At the PBEsol level, Nb2VTaO10 (Pm, no. 6) shows a mixing energy relative to TaNbO5 and VNbO5 in the P2/m structure of 2.856 meV per atom.